## WO(C₂H₅)F₃* → WOF₃* + C₂H₅* on W(110)
rev-vdW-DF2 results
TS W···C distance (bond cleavage): 2.70 angstrom
abs(ν_imag) at the TS, rigid slab: 156 1/cm
net charge on the adsorbate at the saddle point (Bader partitioning): -1.79 e
ZPE correction to E_a,fwd: -0.05 eV